layered hexagonal AlN held planar, containing substitutional oxygen on 6.25% of anion sites compensated by vacancies on 2.08% of cation sites, clamped to the wurtzite phase's (0001) plane at 0% biaxial strain, Al47N45O3 cell by LDA (remark: not checked against measurements) => total energy relative to the wurtzite-structure film 372.4 meV per formula unit